optB88-vdW run on TiPd3La2Ge4 [C222], Cd atom occupying a Pd lattice site (Cd_Pd) (5-fold site), 1 in 9 finished: density of states within about 0.4 eV of the Fermi energy = 0.491 states/eV per atom
HISS run on ZnPt5 [P4/mmm], Ni atom occupying a Pt lattice site (Ni_Pt) (site 2 of 3), 1 in 20 finished: density of states within about 0.4 eV of the Fermi energy = 0.709 states/eV per atom
DFT (PBEsol) run on Sn3AgRh4La2 [C222], As atom occupying a Sn lattice site (As_Sn) (8-fold site), 1 in 9 finished: density of states within about 0.4 eV of the Fermi energy = 0.601 states/eV per atom
optB88-vdW run on In3ZnPd4Ba2 [C222], neutral Ba vacancy (V_Ba), 30-atom cell finished: density of states within about 0.4 eV of the Fermi energy = 0.498 states/eV per atom
hybrid DFT (HSE06) run on Sn3Cu2AuNi6 [I4/mmm], neutral H in an interstitial position (H_i), 24-atom cell finished: density of states within about 0.4 eV of the Fermi energy = 0.337 states/eV per atom
DFT (PBEsol) run on GaTi2C [R3m], Al atom occupying a Ga lattice site (Al_Ga), 14.3% Al finished: density of states within about 0.4 eV of the Fermi energy = 0.420 states/eV per atom
AM05 run on hexagonal WC [P-6m2], Fe substituting for W, 1 in 18 (remark: doubtful: the average over energy may be far from the value at the Fermi level itself, and can even change the other way) finished: density of states within about 0.4 eV of the Fermi energy = 0.176 states/eV per atom
DFT (r2SCAN) run on Bi3IrO7 [Cmcm] finished: density of states within about 0.4 eV of the Fermi energy = 0.339 states/eV per atom
rev-vdW-DF2 run on Al3Cu2Ir [P4/mmm], neutral antisite Al on the Cu sublattice (Al_Cu), 24-atom cell finished: density of states within about 0.4 eV of the Fermi energy = 0.306 states/eV per atom
DFT (PBEsol) run on MgPt6Bi [P4/mmm], neutral Bi vacancy, 32-atom cell finished: density of states within about 0.4 eV of the Fermi energy = 0.686 states/eV per atom
HSEsol run on Ca4CuGa [I422], neutral Cu vacancy, 24-atom cell finished: density of states within about 0.4 eV of the Fermi energy = 0.690 states/eV per atom
hybrid DFT (HSE06) run on Pd4Mg3Sb [R-3m], As atom occupying a Sb lattice site (As_Sb), 1 in 4 finished: density of states within about 0.4 eV of the Fermi energy = 0.228 states/eV per atom